At the HSE06 level, As_S (site 1 of 5) in monoclinic Pb4Sn2S5Se (Pm) (1 out of 20) (remark: doubtful: it includes the strain energy of another functional's geometry) shows a substitution energy of 1.56 eV. At the HSE06 level, Cr substituting for Nb (4-fold site) in Nb5Si3 (Fmmm) (1 in 20) (remark: doubtful: it includes the strain energy of another functional's geometry) shows a substitution energy of 1.19 eV.